* tetragonal intermetallic Pr2Pd2In [P4/mbm]: r²SCAN 5d orbital population per Pr atom (occupied states) 2.1, praseodymium 5d band centre (filled states only, Fermi level at zero) -2.29 eV, 4d orbital population per Pd atom (occupied states) 9.3, palladium 4d band centre (filled states only, Fermi level at zero) -3.25 eV, 5s orbital population per In atom (occupied states) 1.2, indium 5s band centre (filled states only, Fermi level at zero) -5.52 eV
* B2SeS2 [I41md]: r²SCAN single-crystal elastic constant C11 207 GPa, single-crystal elastic constant C12 20.1 GPa, single-crystal elastic constant C13 27.0 GPa, single-crystal elastic constant C33 138 GPa, single-crystal elastic constant C44 69.3 GPa, single-crystal elastic constant C66 45.7 GPa
* BaAg2SbAs [P4/nmm]: r2SCAN+rVV10 average interband ε₂ between 800 and 2500 nm 20
* CsCoRhCl6 [C2]: r2SCAN+U+rVV10 5p orbital population per Cs atom (occupied states) 6.0, cesium 5p band centre (filled states only, valence band top at zero) -7.14 eV, 3d orbital population per Co atom (occupied states) 7.2, cobalt 3d band centre (filled states only, valence band top at zero) -3.30 eV, 4d orbital population per Rh atom (occupied states) 7.6, rhodium 4d band centre (filled states only, valence band top at zero) -2.01 eV
* triclinic copper zinc fluoride Cu3ZnF8 [P1]: r²SCAN formation energy from the elements -1.95 eV/atom
* orthorhombic cesium rubidium lithium oxide CsRb2LiO2 [Pnnm]: r2SCAN+rVV10 hole eff. mass (b direction) 3.4 mₑ, m*_h,∥c 5.7 mₑ, a-axis hole effective mass 8.5 mₑ
* trigonal rubidium lead magnesium chloride RbPbMgCl6 [P-31c]: r2SCAN+rVV10 electric field gradient (EFG) V_zz at magnesium nuclei -0.134 ×10²¹ V/m², asymmetry parameter of the electric field gradient at Mg 0.00, magnitude of the Mg quadrupole coupling constant 0.642 MHz, position of the highest-frequency peak in the magnesium NQR spectrum 0.193 MHz, electric field gradient (EFG) V_zz at chlorine nuclei 9.97 ×10²¹ V/m², asymmetry parameter of the electric field gradient at Cl 0.72
* tetragonal intermetallic Mg2ZrPt3 [P4/mmm]: r²SCAN Zr 4d contribution to N(E_F) in states per eV per Zr atom 0.83, Pt 5d contribution to N(E_F) in states per eV per Pt atom 0.21
* SrCuAgAs2 [P4/nmm]: r²SCAN ρ × λ (worst axis) 150 ×10⁻¹⁶ Ω m²
* orthorhombic rubidium bismuth fluoride Rb2BiF5 [Pnma]: r²SCAN E_above_hull 0.0 meV/atom, cohesive energy 3.85 eV/atom, crystal density 5.31 g/cm^3, formation energy per atom including spin-orbit coupling -2.752 eV/atom
* cubic magnesium copper silicide Mg6Cu16Si7 [Fm-3m]: r²SCAN bulk modulus K 123 GPa
* rhombohedral barium iron iridium oxide Ba2FeIr3O12 [R-3m]: r²SCAN electric field gradient (EFG) V_zz at barium nuclei -1.95 ×10²¹ V/m², asymmetry parameter of the electric field gradient at Ba 0.00, magnitude of the Ba quadrupole coupling constant 11.1 MHz, position of the highest-frequency peak in the barium NQR spectrum 5.55 MHz, electric field gradient (EFG) V_zz at iron nuclei 1.89 ×10²¹ V/m², asymmetry parameter of the electric field gradient at Fe 0.00